Simulation summary

| Formula | Space group | Case | Functional | Result |
|---|---|---|---|---|
| O₂V | - | slab cut parallel to the (100) plane, about 9 Å thick | PBEsol | net magnetic moment μ 0.33 μB/atom |
| Cu₂FN | P4̄m2 | carbon-on-nitrogen substitution, 25% C | r2SCAN | DOS within ~0.4 eV of EF 0.298 states/eV per atom |
| rutile-type IrO₂ (110) surface | - | 16.0 Å film | RPBE | work function 5.98 eV |
| MnP-type NiSi | Pnma | (100) surface, 5.1 Å film | r2SCAN+rVV10 | DOS within ~0.2 eV of EF 0.698 states/eV per atom |